Computed values

crystal	symmetry	case	method	remark	calculated VBM–CBM gap [eV]	observed
RuO4	#218	(111) in-plane biaxial strain of +2.4%, no out-of-plane cell relaxation	r2SCAN+D3(BJ)	-	2.65	-
SnGeSe2	#26	-	LDA	-	0.53	-
Sc2GaN3	#12	-2% [100] uniaxial strain	PBE	-	0.89	-
TlPb2	#191	-	r²SCAN	-	0.00	-
cubic perovskite PbTiO3	-	-	HSE06	-	2.77	-
Sc2ZrAs2S2	#47	ε_biax = -1.5% in the (010) plane	rSCAN	-	0.00	-
ZrTaSiGe	#25	under 4 GPa pressure	MS2	-	0.00	-
ZrPtS4	P-1	-	HSE06@PBE	-	1.72	-
GeSi3O8	#81	ε_biax = +1.5% in the (001) plane	HSE06@PBE	-	7.15	-
ReSTe	#216	-	PBEsol	doubtful: the gap is so narrow that the bands may be crossed or inverted	0.09	-
tetragonal LaOF	P4/nmm	-	PBE	-	4.69	-
α-Ga2O3	#167	ε_biax = +0.8% in the (0001) plane	RPBE	-	2.72	unstrained Ga2O3 (α, corundum, R-3c): band gap = 5.1 eV